formula  case  method  remark  result
reaction Rh(EtCp)* → Rh* + (EtCp)* on Rh(111)  -  RPBE//rev-vdW-DF2  DFT didn't follow the whole path  activation barrier from the adsorbed reactant 1.59 eV
reaction Ru(PhEt)(chd)* → Ru(chd)* + PhEt* on Ru(0001)  PhEt: ethylbenzene, chd: 1,3-cyclohexadiene  rev-vdW-DF2  this method missed its lab check; the path may rise further; only an estimate, as no saddle converged  activation barrier from the adsorbed reactant 1.44 eV; energy of the transition state relative to the gas-phase reactant -0.51 eV
the reaction cyclo[C(CHCH)CHCHCHCH]* → cyclo[C(CHC)CHCHCHCH]* + H* on Mo(110)  -  RPBE//rev-vdW-DF2  -  activation barrier from the adsorbed reactant 0.62 eV
BNB* → BN* + B* on Ir(211)  -  optB88-vdW//rev-vdW-DF2  the same calculation in rev-vdW-DF2 missed its lab check  activation barrier from the adsorbed reactant 1.34 eV